Computed values

Formula  Space group  System  Theory  Electronic density of states near the Fermi level (within about 0.2 eV) [states/eV per atom]  ⟨vF⟩ [10⁵ m/s]  Direction-averaged in-plane stress σip (positive for tension) [GPa]
δ-AuSn  P63/mmc  -2% biaxial strain in the (0001) plane  DFT-HSE06  0.298  12.86  -3.026